Calculated properties

Ca6In5Ga in Cmmm; r²SCAN; bulk modulus: 39 GPa
Sc12C5O in C2/m, no. 12; r²SCAN; bulk modulus: 87 GPa
CaY2MgAu4 in R-3m, no. 166; r²SCAN; bulk modulus: 82 GPa
Zn4P6N12Se in I-43m, no. 217; r²SCAN; bulk modulus: 166 GPa
SrAl2As2 in R-3m, no. 166; r2SCAN+rVV10; bulk modulus: 62 GPa
V5Mn3 in P4/mmm, no. 123; r²SCAN; bulk modulus: 76 GPa
Hg3Te2Se in Imm2, no. 44; r2SCAN+rVV10; bulk modulus: 46 GPa
Sr2RhCu in R3m, no. 160; r2SCAN+rVV10; bulk modulus: 29 GPa